Relaxed structures from a DFT study of Ti on Ga's site at the As core of the Lomer edge dislocation in GaAs (F-43m)

They can include metastable forms and reference structures, such as a clean host or a free molecule. Learned potentials proposed many of the starting structures, and made any amorphous part.

The defect in the dipole's cell (As280Ga279Ti, net moment 1 μB), relaxed in r2SCAN:
560
Lattice="19.9079 -20.1493 -2.0116 19.9108 20.1493 1.9971 0 0 16.0337" pbc="T T T"
Ga 20.011 -17.951 0.008
As 18.089 -16.512 -0.006
As 22.085 -16.531 0.008
Ga 24.435 -12.277 -0.007
Ga 20.44 -12.249 -0.008
Ga 16.545 -12.144 -0.009
Ga 12.633 -11.984 -0.009
As 26.514 -10.88 -0.009
As 18.531 -10.755 -0.008
As 22.453 -10.811 -0.009
As 10.617 -10.677 -0.006
As 14.638 -10.68 -0.008
Ga 8.63 -6.675 -0.003
Ga 12.595 -6.674 -0.006
Ga 16.495 -6.564 -0.007
Ga 20.365 -6.476 -0.009
Ga 24.374 -6.469 -0.01
Ga 28.463 -6.38 -0.011
Ga 32.571 -6.387 -0.011
As 10.612 -5.361 -0.004
As 6.724 -5.223 -0.002
As 14.501 -5.224 -0.005
As 18.352 -5.037 -0.008
As 22.315 -5.028 -0.009
As 26.352 -4.976 -0.01
As 34.676 -4.985 -0.013
As 30.517 -4.859 -0.011
Ga 9.403 -1.239 -0.004
Ga 11.836 -1.241 -0.004
Ga 5.571 -0.821 0.001
Ga 15.677 -0.822 -0.006
Ga 1.57 -0.698 0.008
Ga 19.69 -0.743 -0.007
Ga 23.725 -0.698 -0.009
Ti 37.445 -0.705 -0.009
Ga 27.816 -0.621 -0.011
Ga 33.206 -0.65 -0.018
As 19.554 -19.392 1.989
Ga 18.293 -15.094 1.997
Ga 22.274 -15.121 2.011
As 20.331 -13.67 1.998
As 24.358 -13.725 2.002
As 16.476 -13.521 1.994
Ga 18.528 -9.361 1.996
Ga 22.453 -9.366 1.995
Ga 26.499 -9.392 1.995
Ga 10.615 -9.333 1.998
Ga 14.625 -9.333 1.996
As 8.606 -8.018 2
As 12.622 -8.017 1.998
As 16.576 -7.933 1.997
As 20.468 -7.9 1.996
As 24.462 -7.929 1.995
As 28.509 -7.876 1.994
Ga 10.613 -4.029 2
Ga 6.842 -3.862 2.002
Ga 14.386 -3.864 1.999
Ga 18.158 -3.625 1.997
Ga 22.127 -3.596 1.996
Ga 34.793 -3.557 2.013
Ga 26.216 -3.52 1.994
Ga 30.512 -3.367 1.996
As 8.789 -2.511 2
As 12.439 -2.514 2.001
As 5.117 -2.212 2.004
As 16.109 -2.214 1.998
As 36.921 -2.151 2.012
As 20.046 -2.148 1.997
As 24.055 -2.118 1.995
As 28.217 -2.025 1.993
As 32.81 -2.039 1.996
Ga 8.193 1.912 2.005
Ga 13.051 1.909 1.999
Ga 4.074 2.107 2.012
Ga 17.18 2.098 1.997
Ga 21.192 2.146 1.997
Ga 25.131 2.205 1.995
Ga 35.959 2.167 1.968
Ga 28.796 2.682 1.991
Ga 32.268 2.666 1.984
As 10.621 3.108 2.002
As 6.255 3.474 2.005
As 14.994 3.467 2
As 19.098 3.584 1.998
As 23.069 3.637 1.997
As 26.773 3.932 1.993
As 34.305 3.897 1.973
As 30.538 4.27 1.989
Ga 8.601 7.719 2.002
Ga 12.634 7.717 2.001
Ga 16.71 7.865 2
Ga 20.702 7.9 1.998
Ga 24.596 8.009 1.995
Ga 28.512 8.17 1.992
As 10.616 9.242 2.001
As 14.63 9.265 2
As 18.688 9.337 2
As 22.609 9.398 1.997
As 26.504 9.47 1.994
Ga 24.639 13.59 1.996
Ga 16.755 13.681 2.001
Ga 20.763 13.684 1.999
As 18.809 15.131 2.003
As 22.779 15.116 1.999
Ga 19.949 -18.002 3.999
As 22.045 -16.561 4.002
As 18.073 -16.511 3.999
Ga 24.435 -12.276 4.005
Ga 20.439 -12.247 4.001
Ga 16.542 -12.143 3.999
Ga 12.634 -11.986 3.995
As 26.514 -10.88 4.001
As 18.529 -10.755 4
As 22.452 -10.81 4
As 10.618 -10.679 4
As 14.636 -10.679 4
Ga 8.632 -6.676 4.005
Ga 12.596 -6.675 4.002
Ga 16.495 -6.565 4.002
Ga 20.365 -6.476 4
Ga 24.375 -6.468 3.999
Ga 28.463 -6.381 3.999
Ga 32.569 -6.392 4.003
As 10.613 -5.362 4.004
As 6.727 -5.224 4.006
As 14.502 -5.225 4.003
As 18.352 -5.038 4.001
As 22.315 -5.028 4
As 26.353 -4.976 3.998
As 34.677 -4.999 4.012
As 30.518 -4.861 3.999
Ga 9.398 -1.238 4.005
Ga 11.832 -1.238 4.005
Ga 5.552 -0.821 4.008
Ga 15.677 -0.822 4.002
Ga 1.535 -0.736 4.006
Ga 19.69 -0.743 4.001
Ga 23.726 -0.699 4
Ga 37.315 -0.713 3.999
Ga 27.817 -0.621 3.998
Ga 33.229 -0.627 3.991
As 7.75 0.531 4.007
As 13.481 0.529 4.003
As 3.678 0.698 4.009
As 17.554 0.694 4.002
As 21.585 0.745 4.001
As 25.622 0.817 4
As 35.429 0.812 3.989
As 29.282 1.342 3.995
As 31.77 1.34 3.994
Ga 10.619 4.634 4.007
Ga 6.409 4.914 4.011
Ga 14.832 4.909 4.004
Ga 18.885 5.008 4.002
Ga 22.851 5.053 4.001
Ga 26.68 5.306 3.997
Ga 34.382 5.286 3.978
Ga 30.529 5.573 3.992
As 8.585 6.216 4.007
As 12.653 6.213 4.005
As 16.796 6.412 4.004
As 20.814 6.477 4.002
As 24.665 6.631 3.999
As 28.519 6.834 3.995
As 32.545 6.824 3.987
Ga 10.613 10.744 4.006
Ga 14.64 10.754 4.005
Ga 18.687 10.783 4.004
Ga 22.609 10.793 4
Ga 26.513 10.817 3.998
As 16.675 12.22 4.005
As 24.562 12.219 3.999
As 12.624 12.268 4.006
As 20.667 12.255 4.002
Ga 22.97 16.533 4
Ga 18.98 16.559 4.016
As 21.081 18.014 3.995
As 19.554 -19.4 6.006
Ga 18.291 -15.095 6.003
Ga 22.257 -15.139 6.006
As 20.327 -13.671 6.004
As 24.347 -13.735 6.004
As 16.475 -13.519 6.004
Ga 18.527 -9.361 6.005
Ga 22.452 -9.365 6.004
Ga 26.5 -9.391 6.004
Ga 10.617 -9.336 6.006
Ga 14.624 -9.334 6.005
As 8.608 -8.02 6.008
As 12.622 -8.017 6.006
As 16.575 -7.934 6.006
As 20.467 -7.9 6.004
As 24.462 -7.928 6.003
As 28.51 -7.876 6.003
Ga 10.614 -4.029 6.008
Ga 6.844 -3.863 6.01
Ga 14.385 -3.863 6.008
Ga 18.158 -3.625 6.005
Ga 22.128 -3.596 6.004
Ga 26.219 -3.52 6.002
Ga 34.827 -3.523 6.001
Ga 30.522 -3.364 6
As 8.79 -2.511 6.009
As 12.438 -2.513 6.009
As 5.12 -2.213 6.012
As 16.109 -2.214 6.006
As 20.047 -2.148 6.005
As 24.057 -2.118 6.004
As 36.993 -2.121 6.008
As 28.221 -2.024 6.002
As 32.825 -2.026 5.998
Ga 8.182 1.91 6.011
Ga 13.05 1.91 6.008
Ga 4.053 2.1 6.013
Ga 17.18 2.098 6.006
Ga 21.191 2.146 6.005
Ga 25.128 2.206 6.004
Ga 35.923 2.205 5.99
Ga 28.792 2.681 5.999
Ga 32.26 2.68 5.997
As 10.617 3.107 6.01
As 6.24 3.469 6.012
As 14.993 3.467 6.008
As 19.097 3.584 6.007
As 23.068 3.637 6.005
As 26.769 3.933 6.002
As 34.282 3.931 5.994
As 30.526 4.276 5.999
Ga 8.6 7.719 6.012
Ga 12.634 7.717 6.01
Ga 16.711 7.865 6.008
Ga 20.703 7.9 6.006
Ga 24.596 8.009 6.003
Ga 28.511 8.169 5.999
As 10.616 9.241 6.01
As 14.63 9.264 6.009
As 18.689 9.337 6.008
As 22.609 9.398 6.005
As 26.503 9.471 6.002
Ga 24.642 13.589 6.003
Ga 16.764 13.677 6.011
Ga 20.776 13.674 6.009
As 18.825 15.12 6.017
As 22.784 15.116 6.005
Ga 19.948 -18.002 8.013
As 22.044 -16.562 8.01
As 18.072 -16.51 8.007
Ga 24.434 -12.278 8.005
Ga 20.439 -12.248 8.008
Ga 16.543 -12.143 8.009
Ga 12.631 -11.982 8.011
As 26.512 -10.882 8.006
As 18.529 -10.754 8.009
As 22.452 -10.811 8.007
As 10.616 -10.676 8.012
As 14.636 -10.679 8.01
Ga 8.633 -6.677 8.013
Ga 12.596 -6.675 8.011
Ga 16.495 -6.565 8.01
Ga 20.365 -6.476 8.008
Ga 24.375 -6.468 8.007
Ga 28.466 -6.379 8.006
Ga 32.578 -6.382 8.005
As 10.614 -5.362 8.013
As 6.727 -5.224 8.014
As 14.502 -5.225 8.011
As 18.352 -5.038 8.009
As 22.316 -5.028 8.008
As 26.354 -4.975 8.006
As 34.691 -4.98 8.003
As 30.522 -4.857 8.005
Ga 9.397 -1.237 8.013
Ga 11.832 -1.238 8.013
Ga 5.551 -0.821 8.017
Ga 15.677 -0.822 8.01
Ga 1.538 -0.74 8.018
Ga 19.69 -0.743 8.009
Ga 23.726 -0.699 8.008
Ga 37.324 -0.693 8
Ga 27.817 -0.621 8.005
Ga 33.231 -0.621 8
As 7.748 0.53 8.015
As 13.48 0.529 8.011
As 3.676 0.697 8.018
As 17.553 0.694 8.01
As 21.585 0.745 8.009
As 25.621 0.817 8.008
As 35.428 0.818 7.994
As 29.281 1.343 8.004
As 31.769 1.343 8.002
Ga 10.617 4.632 8.014
Ga 6.402 4.911 8.016
Ga 14.831 4.909 8.012
Ga 18.885 5.008 8.011
Ga 22.85 5.054 8.01
Ga 26.678 5.307 8.006
Ga 34.372 5.306 7.998
Ga 30.525 5.577 8.003
As 8.581 6.212 8.014
As 12.652 6.212 8.013
As 16.795 6.412 8.012
As 20.813 6.477 8.011
As 24.663 6.633 8.008
As 28.515 6.837 8.005
As 32.535 6.836 8.001
Ga 10.613 10.742 8.015
Ga 14.642 10.753 8.014
Ga 18.689 10.781 8.014
Ga 22.612 10.79 8.011
Ga 26.514 10.817 8.007
As 16.678 12.217 8.015
As 24.563 12.219 8.008
As 12.625 12.265 8.017
As 20.671 12.25 8.014
Ga 22.98 16.527 8.011
Ga 19.015 16.554 8.018
As 21.093 18.006 8.01
As 19.55 -19.395 10.024
Ga 18.293 -15.095 10.013
Ga 22.271 -15.125 10.003
As 20.33 -13.671 10.011
As 24.356 -13.727 10.008
As 16.476 -13.52 10.014
Ga 18.528 -9.361 10.014
Ga 22.452 -9.366 10.011
Ga 26.498 -9.393 10.01
Ga 10.615 -9.334 10.017
Ga 14.625 -9.334 10.014
As 8.605 -8.018 10.018
As 12.622 -8.017 10.016
As 16.576 -7.934 10.014
As 20.468 -7.9 10.013
As 24.462 -7.929 10.011
As 28.509 -7.877 10.009
Ga 10.614 -4.029 10.017
Ga 6.843 -3.863 10.018
Ga 14.385 -3.863 10.016
Ga 18.158 -3.625 10.013
Ga 22.128 -3.596 10.012
Ga 26.218 -3.52 10.01
Ga 34.822 -3.524 10.005
Ga 30.52 -3.364 10.008
As 8.79 -2.511 10.017
As 12.438 -2.513 10.017
As 5.119 -2.213 10.022
As 16.109 -2.214 10.014
As 20.047 -2.148 10.014
As 24.056 -2.118 10.012
As 36.987 -2.119 9.995
As 28.22 -2.024 10.01
As 32.822 -2.026 10.003
Ga 8.182 1.91 10.02
Ga 13.049 1.91 10.016
Ga 4.052 2.1 10.022
Ga 17.179 2.098 10.014
Ga 21.191 2.146 10.013
Ga 25.128 2.206 10.012
Ga 35.922 2.208 9.996
Ga 28.791 2.681 10.008
Ga 32.259 2.681 10.005
As 10.616 3.106 10.018
As 6.24 3.469 10.02
As 14.992 3.467 10.016
As 19.097 3.584 10.015
As 23.067 3.637 10.014
As 26.769 3.933 10.01
As 34.281 3.933 10.003
As 30.525 4.277 10.008
Ga 8.599 7.716 10.017
Ga 12.634 7.716 10.017
Ga 16.711 7.865 10.017
Ga 20.703 7.9 10.016
Ga 24.595 8.01 10.014
Ga 28.51 8.171 10.011
As 10.614 9.238 10.017
As 14.631 9.264 10.018
As 18.689 9.337 10.018
As 22.608 9.4 10.017
As 26.502 9.472 10.013
Ga 24.643 13.587 10.013
Ga 16.764 13.679 10.018
Ga 20.774 13.675 10.019
As 18.823 15.122 10.022
As 22.785 15.115 10.016
Ga 20.002 -17.959 12.005
As 18.083 -16.515 12.014
As 22.079 -16.536 12.008
Ga 24.435 -12.277 12.015
Ga 20.44 -12.249 12.016
Ga 16.544 -12.143 12.018
Ga 12.633 -11.984 12.02
As 26.513 -10.881 12.015
As 18.531 -10.755 12.018
As 22.453 -10.811 12.016
As 10.617 -10.677 12.021
As 14.638 -10.68 12.018
Ga 8.63 -6.675 12.022
Ga 12.595 -6.674 12.019
Ga 16.495 -6.565 12.018
Ga 20.365 -6.476 12.017
Ga 24.374 -6.469 12.015
Ga 28.462 -6.382 12.013
Ga 32.565 -6.393 12.006
As 10.612 -5.362 12.021
As 6.724 -5.223 12.023
As 14.502 -5.225 12.019
As 18.352 -5.038 12.018
As 22.315 -5.028 12.016
As 26.352 -4.976 12.014
As 34.67 -4.999 11.996
As 30.516 -4.86 12.011
Ga 9.397 -1.238 12.021
Ga 11.831 -1.238 12.021
Ga 5.551 -0.821 12.026
Ga 15.677 -0.822 12.019
Ga 1.533 -0.735 12.03
Ga 19.69 -0.743 12.018
Ga 23.726 -0.699 12.016
Ga 37.307 -0.702 11.994
Ga 27.817 -0.621 12.013
Ga 33.223 -0.627 12.008
As 7.749 0.53 12.025
As 13.48 0.529 12.02
As 3.676 0.698 12.028
As 17.553 0.694 12.018
As 21.585 0.745 12.017
As 25.621 0.817 12.016
As 35.419 0.818 11.994
As 29.28 1.343 12.012
As 31.768 1.342 12.009
Ga 10.618 4.633 12.021
Ga 6.407 4.913 12.022
Ga 14.832 4.909 12.021
Ga 18.885 5.008 12.019
Ga 22.851 5.053 12.018
Ga 26.679 5.306 12.015
Ga 34.376 5.297 12.013
Ga 30.528 5.575 12.014
As 8.584 6.214 12.022
As 12.652 6.212 12.021
As 16.795 6.411 12.021
As 20.814 6.476 12.02
As 24.664 6.631 12.017
As 28.518 6.835 12.015
As 32.539 6.831 12.013
Ga 10.612 10.742 12.019
Ga 14.641 10.754 12.022
Ga 18.688 10.783 12.022
Ga 22.607 10.796 12.022
Ga 26.512 10.818 12.017
As 16.678 12.22 12.023
As 24.561 12.221 12.019
As 12.623 12.264 12.016
As 20.665 12.259 12.028
Ga 22.979 16.528 12.021
Ga 19.01 16.559 12.023
As 21.091 18.006 12.023
As 19.635 -19.298 14.031
Ga 18.294 -15.099 14.02
Ga 22.272 -15.125 14.023
As 20.33 -13.672 14.021
As 24.357 -13.727 14.021
As 16.479 -13.523 14.021
Ga 18.528 -9.361 14.022
Ga 22.453 -9.366 14.02
Ga 26.499 -9.393 14.019
Ga 10.615 -9.333 14.024
Ga 14.625 -9.333 14.022
As 8.606 -8.017 14.026
As 12.622 -8.016 14.024
As 16.576 -7.934 14.023
As 20.468 -7.9 14.021
As 24.462 -7.929 14.019
As 28.509 -7.876 14.018
Ga 10.612 -4.029 14.025
Ga 6.84 -3.861 14.027
Ga 14.385 -3.864 14.024
Ga 18.158 -3.625 14.022
Ga 22.127 -3.596 14.02
Ga 34.786 -3.556 13.993
Ga 26.215 -3.521 14.019
Ga 30.508 -3.37 14.015
As 8.788 -2.51 14.026
As 12.438 -2.514 14.025
As 5.115 -2.211 14.032
As 16.108 -2.214 14.023
As 20.046 -2.148 14.022
As 24.055 -2.118 14.021
As 36.889 -2.116 13.997
As 28.217 -2.025 14.018
As 32.802 -2.039 14.005
Ga 8.191 1.912 14.027
Ga 13.051 1.909 14.024
Ga 4.071 2.105 14.028
Ga 17.18 2.098 14.023
Ga 21.192 2.146 14.022
Ga 25.129 2.205 14.021
Ga 35.937 2.184 14.008
Ga 28.793 2.682 14.016
Ga 32.265 2.671 14.017
As 10.62 3.108 14.026
As 6.252 3.473 14.027
As 14.993 3.467 14.025
As 19.098 3.584 14.023
As 23.068 3.636 14.022
As 26.77 3.932 14.018
As 34.293 3.916 14.015
As 30.533 4.272 14.017
Ga 8.601 7.718 14.026
Ga 12.634 7.717 14.025
Ga 16.711 7.865 14.025
Ga 20.702 7.9 14.024
Ga 24.596 8.009 14.021
Ga 28.511 8.17 14.019
As 10.616 9.241 14.025
As 14.63 9.264 14.026
As 18.688 9.337 14.026
As 22.609 9.398 14.023
As 26.503 9.471 14.021
Ga 24.638 13.591 14.024
Ga 16.758 13.682 14.028
Ga 20.765 13.689 14.035
As 18.81 15.143 14.039
As 22.78 15.121 14.029
As 7.762 0.533 16.033
As 13.482 0.529 16.028
As 3.713 0.708 16.038
As 17.554 0.694 16.027
As 21.584 0.745 16.026
As 35.429 0.745 15.991
As 25.62 0.816 16.025
As 29.278 1.343 16.02
As 31.764 1.328 16.016
Ga 10.62 4.633 16.03
Ga 6.409 4.914 16.033
Ga 14.832 4.909 16.029
Ga 18.885 5.008 16.028
Ga 22.851 5.053 16.026
Ga 26.68 5.306 16.023
Ga 34.38 5.293 16.016
Ga 30.529 5.573 16.02
As 8.586 6.216 16.031
As 12.653 6.213 16.03
As 16.796 6.412 16.029
As 20.814 6.476 16.028
As 24.665 6.631 16.025
As 28.519 6.834 16.022
As 32.542 6.827 16.019
Ga 10.613 10.744 16.03
Ga 14.639 10.754 16.029
Ga 18.685 10.784 16.03
Ga 22.608 10.793 16.027
Ga 26.513 10.818 16.024
As 16.674 12.22 16.031
As 24.561 12.219 16.026
As 12.623 12.268 16.028
As 20.666 12.254 16.031
Ga 22.966 16.537 16.034
Ga 18.975 16.591 16.047
As 21.079 18.025 16.043
